| Compound | Symmetry | Method | Result |
|---|---|---|---|
| molybdenum phosphide | P3m1 | r²SCAN | cell parameter a 3.236 Å; lattice constant c 3.182 Å |
| ordered Sc<sub>0.5</sub>In<sub>0.25</sub>Al<sub>0.25</sub>N | Pmm2 | r²SCAN | cell parameter a 3.147 Å; cell parameter along the b axis 4.496 Å; lattice constant c 6.255 Å; D<sub>calc</sub> 5.400 g/cc; mean nearest-neighbour (NN) spacing 2.175 Å; average distance between Al and its 6 nearest neighbours 2.175 Å |